Calculated properties

| crystal | symmetry | system | method | surface energy [J/m²] |
|---|---|---|---|---|
| Y2Se3 | C2/c | (010) surface, 12.0 Å thick | PBEsol | 0.48 |